Calculated properties

[BEEF-vdW on rev-vdW-DF2 geometries] adsorbate-free Pt(111) surface, ordered monolayer of the carboxylic acid C7HF5O2 (R-COOH → RCOO* + ½ H2, R = pentafluorophenyl), 3.75 molecules/nm², 2 per cell (remark: this kind of calculation missed its lab check; such changes were mostly too negative): ΔΦ = -0.17 eV
[DFT (r2SCAN)] Si dangling bond (backed by two Si and one O) with added NH2 near the interface of La-doped HfO2/SiO2 on Si(001), 0.4 Å from the bottom SiO2/Si(001) interface (interface 4), on the Si side (remark: one site in one model; shallow levels aren't counted; a lower structure may be missing; its depth differs with its charge): most stable charge state over the full Si bandgap = 0.00 e
[r2SCAN on r2SCAN+rVV10 geometries] AlN(0001) with 0.75 F per top-layer Al atom, intact adsorbed ZnEt2, adsorbate coverage of 1.00 per nm² (remark: the slab has an unscreened polarization field; at best metastable, as a reacted form is lower; a bond of the surface opens): ΔVL on adsorption with respect to the adsorbate-free substrate = -0.41 eV
[optB88-vdW//rev-vdW-DF2] SiHI2 on Ni/Si-terminated NiSi(111) with 8.6 preadsorbed CO per nm², periodic surface cell of 1.16 square nanometres (remark: the same calculation in rev-vdW-DF2 missed its lab check on clean surfaces; the layer rearranges into a higher form than its reference, and a lower one may exist): formation energy w.r.t. HI(g) + SiH4(g) + H2(g) = -1.21 eV
[harmonic transition-state theory on rev-vdW-DF2] Si2H6* → 2 SiH3* on Cl-precovered, Si-terminated TaSi2(10-12) (9.2 Cl nm⁻²), periodic surface cell of 1.53 square nanometres (remark: this method missed its lab check on clean surfaces' barriers; the layer has a lower arrangement that the search missed; the surface itself rearranges; counts from the reactant's rearranged layer; the top may be too high, as its layer is in a higher form than the reactant's; may include a further rebuilding of the surface; the layer is metastable; only an estimate, as no saddle converged): log10 γ (reaction probability per gas-phase collision with the surface, no blocking by the layer, 300 °C) = -27.6
[optB88-vdW//rev-vdW-DF2] Rh(CO) adsorbed on Si-terminated MnP-type RhSi(011) (axes b < a < c) precovered with 15.2 Si per nm², 1.58 nm² cell (remark: the same calculation in rev-vdW-DF2 missed its lab check on clean surfaces): formation energy referenced to solid Rh and gas-phase CH4, H2O and H2 = 0.26 eV, adsorption energy difference from the bare surface (positive if weaker) = -0.96 eV
[binary-encounter-Bethe (BEB) theory on G0W0 levels//ωB97X-D3(BJ)] gaseous Te(SiH3)Cl, name: chloro(silyl)tellurium (remark: not checked against measurements): total cross section for ionization by electron impact at 70 eV = 13.6 Å², total cross section for ionization by electron impact at 100 eV = 12.5 Å², total cross section for ionization by electron impact at 200 eV = 9.11 Å², total cross section for ionization by electron impact at 500 eV = 5.01 Å², total cross section for ionization by electron impact at 1000 eV = 2.95 Å²
[DFT-PBEsol] P42/nmc tetragonal Hf0.25Zr0.75O2, La on 6.25% of cation sites, compensating O vacancies on 1.56% of O sites, fully relaxed, single Zr23Hf7La2O63 SQS (remark: the same calculation in r2SCAN+rVV10 missed its lab check): εr^S (static, mean) = 66.9, minimum principal value of the static relative permittivity tensor at fixed strain = 22.6, intermediate principal static dielectric constant (strain-clamped) = 61.2, largest principal static relative permittivity ε^S = 116.7
[HSE06 on r2SCAN geometries] amorphous 3:2:1 indium-gallium-zinc oxide, O atom (bonded to 2 In and 1 Ga; 2.91 Å from the defect) at an O vacancy holding one H (charge +1; as H on metal; the missing O was bonded to 2 In and 1 Ga; nearest metals Ga at 1.8 Å, In at 2.2 Å, In at 2.3 Å, In at 3.6 Å and Ga at 3.7 Å) (remark: such values missed their lab check; a learned potential made the glass): ¹⁷O NMR quadrupolar coupling parameter C_Q = 4.68 MHz
[HSE06-D3(BJ)//r2SCAN+rVV10] amorphous SiO2 with a surface F coverage of 4.1 nm⁻², etch step (*O)SiF3 + ClF3(g) → *OClF2 + SiF4(g) (ClF3 breaking the last Si-O back bond; once the site has reacted with 2 HF), Si site with initial Si-F bond lengths of 1.56, 1.57 and 1.57 Å and Si-O of 1.60 Å, cleavage of the 1.60 Å bond, 1.45 nm² surface cell (remark: not checked against measurements; a better way to the gas may need less; one patch of a glass that a learned potential made; one site of one small amorphous model; the surface is metastable, as it has a lower form): desorption energy of the gas-phase product = 0.38 eV
[DFT (r2SCAN)] Si vacancy near the interface of a SiO2 layer on 4H-SiC(1-100), site coordinated to 4 C in the 4H-SiC layer, at a distance of 2.1 Å from interface 2 (remark: one site in one model; shallow levels aren't counted; the defect moves or rebonds away from this site; includes a wider rearrangement of the stack): lowest-formation-energy charge state with the Fermi level at the valence band edge of 4H-SiC = 2 e, q at EF = E_CBM (4H-SiC) = -2 e
[r2SCAN+rVV10 + harmonic transition-state theory on rescaled rev-vdW-DF2 geometries and vibrations] outward diffusion of O at the Si-terminated IrSi(011) surface, axes b < a < c, the most weakly bound atom of an adsorbed layer of 10.2 O atoms/nm² (8 per cell), with the others left on the surface, from its most stable site up to 2.15 Å deep to that on the surface (remark: not checked against measurements; the layer reconstructs the surface, and other reconstructions may be lower; a whole plane shifted sideways, so it may depend on the slab's size; the highest saddle may be that of a move along the surface; the saddle leads to a state with a displaced host atom): common logarithm of the first-order rate constant (s⁻¹) at 200 °C = -5.7, common logarithm of the first-order rate constant (s⁻¹) at 300 °C = -2.4, common logarithm of the first-order rate constant (s⁻¹) at 400 °C = -0.1
[PBEsol on rescaled r2SCAN geometries] TiSi2 (space group Cmcm, orthorhombic), free-standing [100] nanowire (d = 1.47 nm), 42 atoms per unit cell, composition Ti14Si28 (remark: not checked against measurements): energy per atom relative to the bulk crystal at 0 K = 0.510 eV/atom, energy relative to bulk, normalised to the nominal surface area (T = 0 K) = 2.14 J m⁻²
[r2SCAN on r2SCAN+rVV10 geometries] hydroxylated wurtzite ZnO(0001), with 5.6 bridging OH per nm², C atom (in C4H13N2OSn; bonded to 3 H and N; one of 4 alike) of the adsorbed product of the step O-Sn(NMe2)3* + H2O → O-Sn(NMe2)2(OH)* + HNMe2 (earlier: Sn(NMe2)4 binds at O-H and loses NMe2 as HNMe2), coverage 0.92 per nm² (remark: the slab has an unscreened polarization field; the product may have lower forms): ground-state partial charge on C from Bader analysis = 0.41 e, Bader charge of C with the core hole (hole charge included) = -0.75 e, increase in the adsorbate's Bader electron population with the core hole (an overestimate of the charge transfer) = 0.19, CLS_max − CLS_min for C 1s over like atoms (initial state) = 0.33 eV
[r2SCAN with half a core hole] amorphous 5:1:6 indium-gallium-zinc oxide, O atom (neighbours Zn at 1.88 Å (which has 3 O), In at 2.06 Å (4 O), In at 2.12 Å (5 O); 2.43 Å from the defect) at an O vacancy (charge +2; the missing O was bonded to 3 In and 1 Ga; nearest metals In at 2.4 Å, In at 2.5 Å, Ga at 2.6 Å, In at 2.8 Å and Zn at 3.4 Å) (remark: such values missed their lab check; a learned potential made the glass): ΔE_onset (O K-edge XAS, relative to the same atom without the defect) = -0.15 eV, ΔE_centroid (O K-edge XAS, relative to the same atom without the defect) = -0.29 eV
[r2SCAN on HSE06 geometries] hexagonal GaN, Pt substituting for Ga (Pt_Ga), charge +1, spin 1, about Cs symmetry, nucleus: Pt with 4 N at 1.99 to 2.11 Å, part of the defect and with the most spin (remark: transition-metal guests' couplings missed their lab check; the ground state is unsure; much of the isotropic part may be the PAW potential's error; the orbital term is left out, and may be large; in a test radical the isotropic part was over 25% off the all-electron value): isotropic ¹⁹⁵Pt hyperfine coupling constant A_iso = -721 MHz